With DFT-LDA, we obtain for TaNb3As2Bi2 (space group Pmm2, #25) ([001] axis strained uniaxially by +1.5%) an energy relative to the unstrained structure of 1.705 meV per atom and a uniaxial normal stress (compression negative) of 1.833 GPa.
With SevenNet-0+D3(BJ) (machine-learned potential), we obtain for In3Se2S (space group Cm, #8) ((001) biaxial strain, ε∥ = +3%, ε⊥ = 0) an energy relative to the unstrained structure of 14.02 meV per atom and a mean biaxial stress (tension positive) of 2.396 GPa.